Computed values

Zr2Ni2AlBi (I-42d) / r2SCAN / conduction-band effective mass parallel to the ab plane: 0.58 m_e / electron m* (∥ c): 0.98 m_e
monoclinic C8H8N2Br2 (C2/m, #12) / r2SCAN+rVV10 / effective mass mn* for electrons 3° away from the c axis: 0.53 m_e / electron eff. mass (3° off the (100) normal): 5.8 m_e / electron effective mass along b: 10 m_e